First-principles data

Ca2 Cr1 Nb1 O6 (P2<sub>1</sub>/c) by GGA-PBEsol (remark: not the ground state) => mean atomic volume 11.3 Å³/atom
Ga2 Ni4 V1 Zr1 (P4/mmm) by PET-OMat-S (machine-learned potential) => mean atomic volume 13.2 Å³/atom
Cr4 Cu1 Se8 Zn1 (F-43m) by LDA => mean atomic volume 19.0 Å³/atom
S5 Se1 Zn6 (P31m) by r²SCAN => mean atomic volume 20.1 Å³/atom